Simulation summary

According to HSE06, Sc2NbMo3 (space group R-3m) has a C33 of 235.3 GPa, a C44 of 32.11 GPa, a Voigt-Reuss-Hill Poisson ratio ν_VRH of 0.384, an isotropic aggregate V_P of 5.500 km s⁻¹, a polycrystalline transverse sound velocity of 2.390 km s⁻¹ and an elastic-constant Debye temperature T_D of 304.1 K.

At the r²SCAN level, Mg2La2Sb2P (space group I4/mmm) shows a C33 of 114.8 GPa, a C44 of 25.93 GPa, a Voigt-Reuss-Hill Poisson ratio ν_VRH of 0.233, an isotropic aggregate V_P of 4.546 km s⁻¹, a polycrystalline transverse sound velocity of 2.681 km s⁻¹ and an elastic-constant Debye temperature T_D of 291.3 K.

According to r²SCAN, Ir7Ni2 (space group P-31m) (on the lattice of Co7Ni2) has a C33 of 1594 GPa, a C44 of 323.3 GPa, a Voigt-Reuss-Hill Poisson ratio ν_VRH of 0.319, an isotropic aggregate V_P of 7.666 km s⁻¹, a polycrystalline transverse sound velocity of 3.953 km s⁻¹ and an elastic-constant Debye temperature T_D of 598.5 K.

According to vdW-DF2, PtZr3S6Se2 (space group R-3m) has a C33 of 74.50 GPa, a C44 of 18.61 GPa, a Voigt-Reuss-Hill Poisson ratio ν_VRH of 0.264, an isotropic aggregate V_P of 3.900 km s⁻¹, a polycrystalline transverse sound velocity of 2.208 km s⁻¹ and an elastic-constant Debye temperature T_D of 249.2 K.